Calculated properties

With PBEsol ΔSCF on r²SCAN+rVV10 geometries, we obtain for a surface In atom (bonded to 3 As; 0.7 Å below the surface's top heavy atom; one of 6 alike) of clean InAs(110) surface a ΔEB(In 3d5/2) relative to the substrate line of 0.29 eV. Calculations on the gas-phase dissociative ionization e⁻ + GeMe3(Me-amd) → GeMe2(Me-amd) + CH3⁺ + 2 e⁻ (Me-amd: N,N'-dimethylacetamidinato) with ωB97M-V//ωB97X-D3(BJ) (remark: not checked against measurements) yield a thermochemical threshold Eth(0 K) of 13.15 eV. Calculations on a shorted capacitor of polar (Pca21) Hf0.5Zr0.5O2 (001) between Mo(110) electrodes (8 cation planes thick, ordered alloy, at +2% biaxial strain, bcc Mo strained to fit the film, abrupt single-domain model, polarization counted from cubic fluorite) with RPBE on r²SCAN+rVV10 geometries (remark: the same calculation in HSE06 missed its lab check) yield an electron Schottky barrier height with polarization pointing away from the interface of 1.37 eV, an electron barrier height for polarization directed toward the interface of 1.28 eV, a hole SBH at the interface on the tail side of the polarization vector of 2.76 eV and a hole injection barrier at the electrode to which the polarization points of 2.85 eV. With harmonic transition-state theory on rev-vdW-DF2, we obtain for the HI* + O* -> OH* + I* step on the Rh(111) slab (remark: this method missed its lab check on barriers; a lower minimum lies just before the saddle) a lg(kf/s⁻¹) at 200 °C, site-normalised, unit coverages of 13.0, a lg(kf/s⁻¹) at 300 °C, site-normalised, unit coverages of 12.8 and a lg(kf/s⁻¹) at 400 °C, site-normalised, unit coverages of 12.7.